| Formula | Case | Theory | Remark | Fermi contact coupling of 91Zr at the atom carrying the most spin, charge state +1 [MHz] |
|---|---|---|---|---|
| an O vacancy near the interface of amorphous ZrO2 on amorphous Al2O3 | 0.6 Å into the amorphous ZrO2 from interface 1, at a site bonded to 3 Zr | HSE06 | one site in one model; this method missed its lab check | -183.7 |